When a pair made of substitutional W on the Hf site and substitutional Sr on the Hf site (W(Hf)–Sr(Hf)) in HZO (Pc) (polar orthorhombic phase, Hf and Zr in alternate (001) planes, charge 0, atom: Sr with 8 O at 2.26 to 3.07 Å, part of the defect) is calculated with PBEsol ΔSCF on r²SCAN geometries (remark: such values missed their lab check, which had only other elements), the Sr 3d core-level binding energy shift relative to substitutional Sr on the Hf site in charge state -2 is 0.40 eV.